| Compound | Space group | System | Functional | Remark | Calculated Eg [eV] | lab value |
|---|---|---|---|---|---|---|
| monoclinic Ca2RuRhO6 | No. 12 | (110) face, 8.9 Å thick film | HSE06 | doubtful | 0.58 | - |
| tetragonal TaTiRu2 | No. 123 | - | HSE06 | - | 0.00 | - |
| Al2S3 | I41md | - | GW (G0W0 from r2SCAN) | - | 4.98 | Al2S3 (P61): band gap = 4.1 eV |
| triclinic MoPt2SeS4Te | No. 1 | - | HSE06 | - | 0.67 | - |
| triclinic Ag8Cu | No. 2 | (100) face, 9.4 Å thick film | HSE06 | - | 0.00 | - |
| tetragonal Rb2PdH4 | No. 136 | (100) face, 14.5 Å thick film | HSE06 | - | 4.06 | - |
| orthorhombic PtAu3 | No. 47 | (110) face, 7.0 Å thick film | TM | - | 0.00 | - |
| tetragonal Mg2Y3Sc | No. 123 | (101) face, 13.9 Å thick film | HSE06 | - | 0.00 | - |
| orthorhombic AgSn2Bi | No. 63 | (001) face, 12.8 Å thick film | HSE06 | - | 0.00 | - |
| orthorhombic VCr | No. 65 | (010) face, 8.3 Å thick film | mBEEF | doubtful: the cell isn't fully relaxed | 0.00 | - |
| tetragonal Ti3Sn | No. 139 | (100) face, 8.0 Å thick film | r²SCAN | - | 0.00 | - |
| tetragonal Ag2Cu | No. 129 | (100) face, 9.9 Å thick film | GGA-PBEsol | - | 0.00 | - |
| alpha-Rb2Te | No. 62 | (010) face, 8.2 Å thick film | HSE06 | - | 2.01 | bulk Rb2Te (phase not stated): band gap = 3.3 eV |
| Y5PtTe4 | I4/mmm | (110) surface, 8.9 Å film | HSE06 | - | 0.00 | - |
| tetragonal Rb2SrSnTe4 | No. 121 | (001) face, 15.9 Å thick film | HSE06 | - | 1.80 | - |
| monoclinic Hg2AlIn7Sb8Te2 | No. 6 | - | HSE06 | - | 0.38 | - |
| tetragonal Ti2Te | No. 139 | - | LDA+SOC | - | 0.00 | - |
| tetragonal CoNi2Si3 | No. 123 | - | HSE06 | - | 0.00 | - |
| tetragonal ZrTi4 | No. 87 | (100) face, 13.1 Å thick film | optB88-vdW | - | 0.00 | - |
| GdB2 | - | (11-20) film, about 8 Å thick | HSE06 | - | 0.00 | - |
| triclinic Y5ScAsS5 | No. 1 | - | r2SCAN+SOC | - | 0.00 | - |
| rhombohedral MgNi2Cu3 | No. 166 | (0001) face, 18.8 Å thick film | BLYP | - | 0.00 | - |
| GaP | P42/mnm | (001) surface, 7.7 Å film | MVS | - | 2.09 | bulk GaP (zincblende, F-43m): band gap = 2.25 eV (300 K) |
| cubic Hf2Ru6C | No. 225 | - | HSE06 | - | 0.00 | - |
| hexagonal Nb2CuZn3 | No. 194 | (10-10) face, 13.0 Å thick film | HSE06 | - | 0.00 | - |
| orthorhombic KNaTaNbO6 | No. 47 | - | rMGGAC | - | 2.44 | - |
| FePdNi3 | P-1 | (001) surface, 10.7 Å film | HSE12s | - | 0.00 | - |
| orthorhombic Ag2GeTe3 | No. 36 | - | HSE06 | - | 0.71 | Ag2GeTe3 (phase not stated): band gap = 0.25 eV (electrical) |
| orthorhombic Y2Cr3FeCo2C2 | No. 69 | - | HSE06 | not the ground state; doubtful: the cell isn't fully relaxed | 0.00 | - |
| tetragonal Sc3Ni2Ga | No. 123 | (101) face, 12.0 Å thick film | OFR2 | - | 0.00 | - |
| tetragonal BeZnSn2As4 | No. 121 | (100) face, 11.5 Å thick film | GGA-PBEsol | - | 0.00 | - |
| MoRhPt | I4mm | - | LDA | - | 0.00 | - |